Simulation summary

Compound & Symmetry & Functional & Atomic volume [Å3/atom] \\
\hline
NbCoNi3Ag & R3m & PET-OMat-S (machine-learned potential) & 12.7 \\